Calculated properties

compound & space group & case & theory & remark & result \\
\hline
4H-SiC & - & P–Mg defect pair (P_{Si}–Mg_{Si}), in its lowest form at each charge & r²SCAN & not checked against measurements & relaxation volume of the defect with charge +1, electron chemical potential at the VBM 4.8 Å^3; relaxation volume for q = +1, EF at the CBM 5.1 Å^3; linear strain dependence of the formation energy under in-plane biaxial tension on (001), defect charge +1, Fermi level pinned at the valence band edge -179 meV/%; strain derivative of the defect formation energy for uniaxial stress along [100] (tensile strain positive), charge state +1, EF at the VBM, minimum over defect orientations -103 meV/%; formation energy change per unit tensile strain under [100] uniaxial stress, highest value over orientations, q = +1, EF at the valence band maximum -42 meV/% \\
α-Al2O3 & R-3c & N on O's site next to Si on Al's site, in its lowest form at each charge & r²SCAN & not checked against measurements & relaxation volume of the defect with charge 0 -0.8 Å^3; dE_f/dε for biaxial strain in the (001) plane, tension positive, q = 0 19 meV/%; rate of change of the formation energy with uniaxial-stress tensile strain along [100], q = 0, lowest value over orientations -2 meV/%; strain derivative of the defect formation energy for uniaxial stress along [100] (tensile strain positive), charge state 0, maximum over defect orientations 19 meV/% \\
zinc-blende InP & - & P–N defect pair (P_{In}–N_{P}), in its lowest form at each charge & DD-r2SCAN & the pair may not be bound & relaxation volume of the defect with charge +2, electron chemical potential at the VBM -28.3 Å^3; relaxation volume for q = +2, EF at the CBM -0.2 Å^3; lowest (most negative or least positive) strain derivative of the formation energy among defect orientations, (001) biaxial tension, charge state +2, Fermi level at the valence band maximum 70 meV/%; maximum dE_f/dε over defect orientations for biaxial tensile strain in the (001) plane, q = +2, EF at the VBM 136 meV/%; strain derivative of the defect formation energy for uniaxial stress along [110] (tensile strain positive), charge state +2, EF at the VBM, minimum over defect orientations 5 meV/%; formation energy change per unit tensile strain under [110] uniaxial stress, highest value over orientations, q = +2, EF at the valence band maximum 88 meV/% \\
zircon-type ZrSiO4 & - & H–P defect pair (H_{i}–P_{Si}), in its lowest form at each charge & HSE & the pair may not be bound; not checked against measurements & relaxation volume of the defect with charge +2, electron chemical potential at the VBM 1.3 Å^3; relaxation volume for q = +2, EF at the CBM 10.1 Å^3; linear strain dependence of the formation energy under in-plane biaxial tension on (001), defect charge +2, Fermi level pinned at the valence band edge -55 meV/%; strain derivative of the defect formation energy for uniaxial stress along [100] (tensile strain positive), charge state +2, EF at the VBM, minimum over defect orientations -57 meV/%; formation energy change per unit tensile strain under [100] uniaxial stress, highest value over orientations, q = +2, EF at the valence band maximum 5 meV/% \\
wurtzite ZnO & P63mc & Sn on Zn's site next to a vacancy of Zn, in its lowest form at each charge & HSE & energies and stresses disagree on it; not checked against measurements & relaxation volume of the defect with charge 0 7.8 Å^3 \\
TiSi2 & Cmcm & S at an interstitial site (S_{i}), another low site, S next to 2 Si and 3 Ti, host Si displaced off the lattice sites, 1.13 Å from the nearest ideal Si site & r²SCAN & rough, from a coarse k-mesh & defect relaxation volume 26.6 Å^3 \\
cubic CdTe & - & Cd vacancy (V_{Cd}), in its lowest form at each charge & DD-r2SCAN & not checked against measurements & relaxation volume of the defect with charge -2, electron chemical potential at the VBM -29.5 Å^3; relaxation volume for q = -2, EF at the CBM -56.3 Å^3; linear strain dependence of the formation energy under in-plane biaxial tension on (001), defect charge -2, Fermi level pinned at the valence band edge 51 meV/%; strain sensitivity of the charged-state formation energy at the VBM, q = -2, uniaxial tensile stress along [110], signed per unit tensile strain 25 meV/% \\
wurtzite AlN & P63mc & O on N's site next to Zr on Al's site, in its lowest form at each charge & HSE & not checked against measurements & relaxation volume of the defect with charge +1, electron chemical potential at the VBM 8.0 Å^3; relaxation volume for q = +1, EF at the CBM 15.0 Å^3; linear strain dependence of the formation energy under in-plane biaxial tension on (001), defect charge +1, Fermi level pinned at the valence band edge -153 meV/%; strain derivative of the defect formation energy for uniaxial stress along [100] (tensile strain positive), charge state +1, EF at the VBM, minimum over defect orientations -60 meV/%; formation energy change per unit tensile strain under [100] uniaxial stress, highest value over orientations, q = +1, EF at the valence band maximum -44 meV/% \\
sinoite (Si2N2O) & - & vanadium on the Si site, in its lowest form at each charge & r²SCAN & not checked against measurements & relaxation volume of the defect with charge +1, electron chemical potential at the VBM 2.4 Å^3; relaxation volume for q = +1, EF at the CBM 13.0 Å^3; linear strain dependence of the formation energy under in-plane biaxial tension on (001), defect charge +1, Fermi level pinned at the valence band edge -38 meV/%; strain sensitivity of the charged-state formation energy at the VBM, q = +1, uniaxial tensile stress along [100], signed per unit tensile strain -15 meV/% \\
wurtzite GaN & P63mc & Mn on Ga's site next to interstitial N, in its lowest form at each charge & DD-r2SCAN & not checked against measurements & relaxation volume of the defect with charge +1, electron chemical potential at the VBM 10.7 Å^3; relaxation volume for q = +1, EF at the CBM 16.7 Å^3; linear strain dependence of the formation energy under in-plane biaxial tension on (001), defect charge +1, Fermi level pinned at the valence band edge -319 meV/%; strain derivative of the defect formation energy for uniaxial stress along [100] (tensile strain positive), charge state +1, EF at the VBM, minimum over defect orientations -141 meV/%; formation energy change per unit tensile strain under [100] uniaxial stress, highest value over orientations, q = +1, EF at the valence band maximum -72 meV/% \\
ZrN & Fm-3m & O bound to the Zr vacancy, O next to 3 Zr and 4 N & r²SCAN & rough, from a coarse k-mesh & defect relaxation volume 5.8 Å^3 \\
rhombohedral LaAlO3 & - & Ag at an interstitial site (Ag_{i}), in the lowest form on its migration path & GGA-PBEsol & rough, as the host's stress is far from linear; depends on the cell's size; not checked against measurements & relaxation volume of the defect with charge +2, electron chemical potential at the VBM 23.6 Å^3; relaxation volume for q = +2, EF at the CBM 21.2 Å^3 \\
bixbyite In2O3 & - & Zn–Zn defect pair (Zn_{In}–Zn_{In}), in its lowest form at each charge & DD-r2SCAN & not checked against measurements & relaxation volume of the defect with charge 0 -6.4 Å^3; (dE_f/dε_∥)_min over orientations, (001) biaxial strain, tension positive, q = 0 26 meV/%; maximum dE_f/dε over defect orientations for biaxial tensile strain in the (001) plane, charge state 0 169 meV/%; rate of change of the formation energy with uniaxial-stress tensile strain along [110], q = 0, lowest value over orientations -9 meV/%; strain derivative of the defect formation energy for uniaxial stress along [110] (tensile strain positive), charge state 0, maximum over defect orientations 96 meV/% \\
baddeleyite-type HfO2 & - & Sc–S defect pair (Sc_{Hf}–S_{O}), in its lowest form at each charge & r²SCAN & not checked against measurements & relaxation volume of the defect with charge +3, electron chemical potential at the VBM 4.6 Å^3; relaxation volume for q = +3, EF at the CBM 7.2 Å^3; linear strain dependence of the formation energy under in-plane biaxial tension on (001), defect charge +3, Fermi level pinned at the valence band edge -223 meV/%; strain sensitivity of the charged-state formation energy at the VBM, q = +3, uniaxial tensile stress along [100], signed per unit tensile strain 18 meV/% \\
TaC & Fm-3m & P at an interstitial site (P_{i}), most stable site, P takes a site of C and pushes that atom out, P next to 1 C, host C displaced off the lattice sites & r²SCAN & rough, from a coarse k-mesh & defect relaxation volume 18.5 Å^3 \\
BN & F-43m & interstitial Sb, in the lowest form on its migration path & r²SCAN & depends on the cell's size; a rival form or path lies close; not checked against measurements & relaxation volume of the defect with charge +3, electron chemical potential at the VBM 24.8 Å^3; relaxation volume for q = +3, EF at the CBM 26.4 Å^3 \\
C & Fd-3m & C–Al defect pair (C_{i}–Al_{C}), in its lowest form at each charge & r²SCAN & the spin is unsure & relaxation volume of the defect with charge -1, electron chemical potential at the VBM 20.9 Å^3; relaxation volume for q = -1, EF at the CBM 20.1 Å^3; lowest (most negative or least positive) strain derivative of the formation energy among defect orientations, (001) biaxial tension, charge state -1, Fermi level at the valence band maximum -1244 meV/%; maximum dE_f/dε over defect orientations for biaxial tensile strain in the (001) plane, q = -1, EF at the VBM -668 meV/%; strain derivative of the defect formation energy for uniaxial stress along [110] (tensile strain positive), charge state -1, EF at the VBM, minimum over defect orientations -681 meV/%; formation energy change per unit tensile strain under [110] uniaxial stress, highest value over orientations, q = -1, EF at the valence band maximum -307 meV/% \\
ZnTe & F-43m & Sb on the Zn site (Sb_{Zn}), in its lowest form at each charge & HSE & not checked against measurements & relaxation volume of the defect with charge +2, electron chemical potential at the VBM 31.1 Å^3; relaxation volume for q = +2, EF at the CBM 66.1 Å^3; linear strain dependence of the formation energy under in-plane biaxial tension on (001), defect charge +2, Fermi level pinned at the valence band edge -86 meV/%; strain sensitivity of the charged-state formation energy at the VBM, q = +2, uniaxial tensile stress along [110], signed per unit tensile strain -42 meV/% \\
ordered Hf0.5Zr0.5O2 & Pc & W–Al defect pair (W_{Hf}–Al_{Zr}), an ordered alloy, in its lowest form at each charge & HSE & not checked against measurements & relaxation volume of the defect with charge 0 -8.3 Å^3 \\
m-ZrO2 & - & F–Cl defect pair (F_{i}–Cl_{O}), in its lowest form at each charge & DD-r2SCAN & not checked against measurements & relaxation volume of the defect with charge -1, electron chemical potential at the VBM 11.4 Å^3; relaxation volume for q = -1, EF at the CBM 11.1 Å^3 \\
Ag & Fm-3m & interstitial H next to a vacancy of Ag & r²SCAN & - & defect relaxation volume (216-site supercell) -3.2 Å^3; nearest defect atom–Ag distance 2.05 Å; separation between the H defect and the vacancy center 2.03 Å; Bader net charge of the hydrogen atom forming the defect -0.21 e \\
ZrSi & Cmcm & interstitial N next to a vacancy of Zr & r²SCAN & - & defect relaxation volume (192-site supercell) -1.2 Å^3; nearest defect atom–Si distance 1.92 Å; separation between the N defect and the vacancy center 1.79 Å; Bader net charge of the nitrogen atom forming the defect -2.02 e \\
β-Ga2O3 & - & Zn–Sn defect pair (Zn_{Ga}–Sn_{Ga}), in its lowest form at each charge & r²SCAN & not checked against measurements & relaxation volume of the defect with charge 0 9.7 Å^3; dE_f/dε for biaxial strain in the (001) plane, tension positive, q = 0 -154 meV/%; strain coefficient of the formation energy for uniaxial stress along [100], tension positive, charge state q = 0 -32 meV/% \\
zinc-blende GaP & F-43m & H–S defect pair (H_{i}–S_{P}), in its lowest form at each charge & HSE & the pair may not be bound; not checked against measurements & relaxation volume of the defect with charge +2, electron chemical potential at the VBM 14.9 Å^3; relaxation volume for q = +2, EF at the CBM 8.6 Å^3; lowest (most negative or least positive) strain derivative of the formation energy among defect orientations, (001) biaxial tension, charge state +2, Fermi level at the valence band maximum -94 meV/%; maximum dE_f/dε over defect orientations for biaxial tensile strain in the (001) plane, q = +2, EF at the VBM -93 meV/%; strain derivative of the defect formation energy for uniaxial stress along [110] (tensile strain positive), charge state +2, EF at the VBM, minimum over defect orientations -64 meV/%; formation energy change per unit tensile strain under [110] uniaxial stress, highest value over orientations, q = +2, EF at the valence band maximum -27 meV/% \\